Q: What does PBE give for cubic ReO2 in Fm-3m, cubic (spin-unpolarized)?
A: The bulk modulus K is 315 GPa.

Task: estimate the r²SCAN result for Ni2ZrS4 in Cmmm.
Answer: volume 17.5 A^3/atom

Q: What does r2SCAN0 give for MgSiO3 post-perovskite?
A: The calculated min. direct gap is 8.72 eV, the mass per unit volume is 4.20 g cm⁻³ and the energy relative to competing phases is 241 meV atom⁻¹.
Experimentally, MgSiO3 (enstatite, Pbca) has a band gap of 8.8 eV (300 K, normal-incidence specular reflectance) and a density of 3.21 g/cm³ (theoretical density).

Q: What does r2SCAN+rVV10 give for tetragonal NaIn2Cl3 in I4/mmm, tetragonal?
A: The ΔH_f is -1.32 eV atom⁻¹.